Computed values

Task: estimate the PBEsol ΔSCF on r2SCAN+rVV10 geometries result for a surface Mo atom (bonded to 10 Mo, and to Cl of the adsorbate; level with the adsorbate-free surface's top heavy atom; one of 7 alike) beside reacted SiCl4 (split into ClSi (on Mo) and 3 × Cl (on Mo)) on clean (110) surface of molybdenum (coverage = 0.89/nm2) (remark: its lab check passed, but had no case like this; other products may be lower).
Answer: BE(Mo 3d5/2) relative to the Fermi edge with single-line experimental calibration 227.70 eV and Mo 3d5/2 BE shift from the substrate signal -0.19 eV